Simulation summary

Cr1 Fe1 Nb6 V4 (C2/m) / DFT (r2SCAN) / compression modulus 191 GPa
Cu2HgIn2Se5 (Cm) / MACE-MPA-0+D3(BJ) (machine-learned potential) / compression modulus 56 GPa